Compound; Symmetry; Theory; Remark; Formation energy [eV/atom]
Os2S5; C2/m; optB86b-vdW; doubtful: it includes the strain energy of another functional's geometry; -0.06
Ta2Ge; I4/mcm; PBEsol; -; -0.34